Simulation summary

Calculations on interstitial carbon impurity at the Σ17 asymmetric grain boundary (1 $\bar{5}$ 5)/($\bar{7}$ $\bar{1}$ 1) in body-centred cubic molybdenum, misorientation angle 61.9° (rank 20 among 64 sites, lowest MLIP energy first, solute density 0.71 nm⁻²) with RPBE (remark: not checked against measurements) yield a solute segregation energy with respect to the most stable solute site in bulk Mo (negative for attraction) of -1.27 eV.